Compound, Case, Theory, Remark, Result
near-interfacial Hf-on-In defect (H added) in Al2O3 (amorphous) on In2O3(001) (bixbyite), 3.7 Å into the bixbyite In2O3 from interface 1, r²SCAN, one site in one model; not checked against measurements, passivation reaction energy (negative if exothermic) exchanging atoms with H2 molecules (Fermi level at mid-gap of bixbyite In2O3) -0.61 eV
oxygen-vacancy–hydrogen complex near the interface of an amorphous SiO2 film on amorphous InGaZnO4, 6.3 Å into the amorphous InGaZnO4 from interface 2, HISS, one site in one model; an unsure charge correction; a lower structure may be missing; the passivant doesn't stay bonded at the defect; not checked against measurements, passivation reaction energy (negative if exothermic) exchanging atoms with H2 molecules (Fermi level at mid-gap of amorphous InGaZnO4) -2.03 eV
Sn_Ga + H near the interface of amorphous Al2O3 on amorphous InGaZnO4, 2.5 Å into the amorphous InGaZnO4 from interface 1, r²SCAN, one site in one model; includes a wider rearrangement of the stack; not checked against measurements, passivation reaction energy (negative if exothermic) exchanging atoms with H2 molecules (Fermi level at mid-gap of amorphous InGaZnO4) -1.53 eV
W on In's site with added H near the interface of amorphous Al2O3 on amorphous In3GaZn2O8, 0.3 Å into the amorphous In3GaZn2O8 from interface 1, HSE06, one site in one model; not checked against measurements, passivation reaction energy (negative if exothermic) exchanging atoms with H2 molecules (Fermi level at mid-gap of amorphous In3GaZn2O8) -0.79 eV
an O vacancy with added H near the interface of amorphous Al2O3 on amorphous InGa3Zn2O8, 2.6 Å into the amorphous InGa3Zn2O8 from interface 1, HISS, one site in one model; includes a wider rearrangement of the stack; a lower structure may be missing; the passivant doesn't stay bonded at the defect; not checked against measurements, passivation reaction energy (negative if exothermic) exchanging atoms with H2 molecules (Fermi level at mid-gap of amorphous InGa3Zn2O8) -1.75 eV
"C dangling bond (backed by three C, a C on a Si site of the top layer) with added H near the interface of SiO2 on the polar faces of 4H-SiC (model 4)", "1.1 Å into the 4H-SiC from interface 1, the Si face, (0001), of 4H-SiC against SiO2", HISS, one site in one model; a lower structure may be missing; the same calculation in HSE06 missed its lab check, passivation reaction energy (negative if exothermic) exchanging atoms with H2 molecules (Fermi level at mid-gap of 4H-SiC) -1.87 eV